First-principles data

Sc2Pt3Si2(010) (Pbam, no. 55), 13.1 Å thin film
functional: GGA-PBE
surface formation energy: 1.78 J/m²

CoNiAs2(11-20) (P-3m1, no. 164), 3.6 Å thin film
functional: r²SCAN
surface formation energy: 0.66 J/m²

PdTeSe(001) (C2/m, no. 12), 11.5 Å thin film
functional: SevenNet-l3i5 (machine-learned potential)
surface formation energy: 0.20 J/m²

ScCu2GaO4(11-20) (P-3m1, no. 164), 4.6 Å thin film
functional: LDA
remark: doubtful: it includes the strain energy of another functional's geometry
surface formation energy: 1.30 J/m²

CuSn4(110) (Ccce, no. 68), 11.1 Å thin film
functional: r2SCAN+SOC
remark: doubtful: it includes the strain energy of another functional's geometry
surface formation energy: 0.42 J/m²

TiAlN2(11-20) (P3m1, no. 156), 4.7 Å thin film
functional: PET-OMat-S (machine-learned potential)
surface formation energy: 1.60 J/m²

ordered Hf0.5Zr0.5C(11-20) (R-3m, no. 166), 4.9 Å thin film
functional: GGA-PBEsol
surface formation energy: 3.80 J/m²

zincblende boron nitride(110), 12.8 Å thin film
functional: LDA
remark: doubtful: it includes the strain energy of another functional's geometry
surface formation energy: 3.41 J/m²

Ni3Fe(100) (Pmmn, no. 59), 4.0 Å thin film
functional: GGA-PBE
remark: doubtful: it includes the strain energy of another functional's geometry
surface formation energy: 2.37 J/m²

TiNbCu4(110) (Amm2, no. 38), 3.8 Å thin film
functional: r²SCAN
remark: doubtful: it includes the strain energy of another functional's geometry
surface formation energy: 1.98 J/m²

rock-salt RbH (Fm-3m), (110) surface, 10.5 Å film
functional: PET-OMAD-S (machine-learned potential)
surface formation energy: 0.26 J/m²

Al3PAs2 (P3m1), (11-20) surface, 8.0 Å film
functional: GGA-PBE
surface formation energy: 0.74 J/m²

AgAl(11-20) (R-3m, no. 166), 5.8 Å thin film
functional: PET-OMat-S (machine-learned potential)
surface formation energy: 0.80 J/m²

HfTiSi2 (R-3m), (11-20) surface, 5.7 Å film
functional: PET-OMAD-S (machine-learned potential)
surface formation energy: 2.10 J/m²

4H-copper(0001), 18.7 Å thin film
functional: GGA-PBEsol
remark: doubtful: the k-mesh, or the interpolation on it, may be too coarse
surface formation energy: 1.63 J/m²
experiment: Cu (Fm-3m): mean surface energy = 1.67 J/m² (near melting point)

B33 ZrNi (Cmcm), (001) surface, 12.2 Å film
functional: MACE-MPA-0 (machine-learned potential)
surface formation energy: 1.75 J/m²

Ru5Rh2 (C2/m), (100) surface, 4.4 Å film
functional: r²SCAN
surface formation energy: 2.81 J/m²

rutile germanium dioxide(101) (P4_2/mnm, no. 136), 4.8 Å thin film
functional: GGA-PBE
remark: doubtful: it includes the strain energy of another functional's geometry
surface formation energy: 1.27 J/m²

PtPdZn2(110) (Pmmm, no. 47), 8.7 Å thin film
functional: PET-MAD-S 1.6 (machine-learned potential)
surface formation energy: 1.38 J/m²

RuNiAl2(110) (P4/mmm, no. 123), 8.4 Å thin film
functional: GGA-PBEsol
surface formation energy: 2.20 J/m²

ordered Ta0.5Nb0.5P(110) (Pmm2, no. 25), 10.5 Å thin film
functional: PET-OMAD-S (machine-learned potential)
surface formation energy: 2.48 J/m²

CaMgO4(001) (P2_1/c, no. 14), 5.2 Å thin film
functional: MACE-MPA-0+D3(BJ) (machine-learned potential)
surface formation energy: 0.92 J/m²

AlCu(10-10) (R-3m, no. 166), 4.8 Å thin film
functional: revPBE
remark: doubtful: it includes the strain energy of another functional's geometry
surface formation energy: 1.16 J/m²

TiNbRu2(110) (P4/mmm, no. 123), 8.6 Å thin film
functional: PW91
remark: doubtful: it includes the strain energy of another functional's geometry
surface formation energy: 2.14 J/m²

rock-salt YN (Fm-3m), (001) surface, 9.7 Å film
functional: PET-OMat-S (machine-learned potential)
surface formation energy: 1.01 J/m²

HgSO4 (Pmn21), (100) surface, 13.1 Å film
functional: GGA-PBEsol
surface formation energy: 0.32 J/m²

NbCoPb(110) (F-43m, no. 216), 4.2 Å thin film
functional: MACE-MPA-0 (machine-learned potential)
surface formation energy: 1.24 J/m²

Ti5NbN6(100) (C2/m, no. 12), 12.7 Å thin film
functional: GGA-PBEsol
surface formation energy: 1.52 J/m²

TaMoN(100) (P4/nmm, no. 129), 7.7 Å thin film
functional: optB88-vdW
remark: doubtful: it includes the strain energy of another functional's geometry
surface formation energy: 3.46 J/m²

thortveitite-type scandium disilicate(110), 15.2 Å thin film
functional: rigid-ion Morse (force field)
surface formation energy: 1.17 J/m²

ThPb(11-20) (R-3m, no. 166), 8.7 Å thin film
functional: GGA-PBEsol
surface formation energy: 1.05 J/m²

CdSiCTe(11-20) (R3m, no. 160), 7.8 Å thin film
functional: LDA
remark: doubtful: it includes the strain energy of another functional's geometry
surface formation energy: 0.57 J/m²